* ZnMgB$_2$O$_5$ (P-1): r2SCAN+rVV10 shear modulus 54 GPa, Young's modulus 144 GPa
* rock-salt ZrC (Fm-3m): r2SCAN meta-GGA shear modulus 172 GPa, Young's modulus 413 GPa [lab value: shear modulus 172 GPa (single crystal, 298 K), Young's modulus 390 GPa (293 K)]
* SnPd$_2$Tm (Fm-3m): DFT (PBE) shear modulus 27.2 GPa, Young's modulus 76 GPa
* C$_3$N$_4$ (I-42m): DFT (PBE) shear modulus 345 GPa, Young's modulus 790 GPa
* BaNa$_2$GeTe$_4$ (I-42m): r2SCAN+rVV10 shear modulus 8 GPa, Young's modulus 21 GPa
* ScCr2O3Cl3 (P21/m): r2SCAN+rVV10 shear modulus 31 GPa, Young's modulus 75 GPa
* Zn$_3$Na$_2$O$_4$ (C2/m): r2SCAN meta-GGA shear modulus 37.2 GPa, Young's modulus 98 GPa
* NiHfGe (Pnma): DFT (PBE) shear modulus 85.9 GPa, Young's modulus 218 GPa
* Ru$_3$Sm (Pm-3m): DFT (PBE) shear modulus 52.5 GPa, Young's modulus 143 GPa
* OsTiP (P-62m): r2SCAN meta-GGA shear modulus 102 GPa, Young's modulus 271 GPa
* PbCo$_2$Sc$_2$ (P4/mbm), treated as non-magnetic: r2SCAN meta-GGA shear modulus 43 GPa, Young's modulus 112 GPa
* UWN2 (Pnma): r2SCAN meta-GGA shear modulus 130 GPa, Young's modulus 334 GPa
* MnMgS$_2$ (R-3m): r2SCAN meta-GGA shear modulus 51 GPa, Young's modulus 126 GPa
* SrC$_2$O$_2$N$_2$ (P2$_1$/c): r2SCAN+rVV10 shear modulus 41 GPa, Young's modulus 107 GPa
* MoBa$_3$B$_2$O$_9$ (P1): r2SCAN meta-GGA shear modulus 21 GPa, Young's modulus 54 GPa
* Be$_2$BO$_3$Br (C2): r2SCAN+rVV10 shear modulus 39.7 GPa, Young's modulus 101 GPa
* NiCo$_2$Ta$_2$Si (C2/m): r2SCAN meta-GGA shear modulus 143 GPa, Young's modulus 360 GPa
* Ta2FePtSn2 (P-4m2): r2SCAN meta-GGA shear modulus 81 GPa, Young's modulus 211 GPa
* NbVMo2B4 (Amm2): r2SCAN meta-GGA shear modulus 210.6 GPa, Young's modulus 512 GPa
* MoWSi$_4$N$_8$ (P-6m2): r2SCAN+rVV10 shear modulus 85 GPa, Young's modulus 211 GPa
* MoNaRbO$_4$ (P3): r2SCAN meta-GGA shear modulus 14.9 GPa, Young's modulus 38 GPa
* Al$_3$Ni$_2$Y (P6/mmm): r2SCAN meta-GGA shear modulus 78 GPa, Young's modulus 194 GPa
* SrPt2Cu3 (P6/mmm): r2SCAN meta-GGA shear modulus 51 GPa, Young's modulus 134 GPa
* NbTlF$_6$ (R-3): r2SCAN+rVV10 shear modulus 12 GPa, Young's modulus 30 GPa
* Bi$_2$CdBa (I4/mmm): r2SCAN meta-GGA shear modulus 21 GPa, Young's modulus 53 GPa
* Al$_3$AsO$_6$ (P-3): r2SCAN+rVV10 shear modulus 52 GPa, Young's modulus 128 GPa
* PbTl$_2$O$_2$ (Cmcm): r2SCAN+rVV10 shear modulus 13 GPa, Young's modulus 33 GPa
* SnRu$_4$MnV$_4$ (R-3m): r2SCAN meta-GGA shear modulus 82 GPa, Young's modulus 211 GPa
* NaAuSe (Fddd): r2SCAN+rVV10 shear modulus 6 GPa, Young's modulus 17 GPa
* ZrIn2 (I41/amd): r2SCAN meta-GGA shear modulus 50 GPa, Young's modulus 128 GPa
* EuBe₂P₂ (P3̄m1): r2SCAN meta-GGA shear modulus 60.6 GPa, Young's modulus 146 GPa
* CdPbCs$_2$Te$_4$ (I-42m): r2SCAN+rVV10 shear modulus 10 GPa, Young's modulus 25 GPa